Calculated properties

We ran rev-vdW-DF2 on CdN6 (P21/c, monoclinic) (at the lattice parameters of ZnN6) (remark: doubtful) and found that its hole mass (harmonic mean over directions) is 3.932 m_e.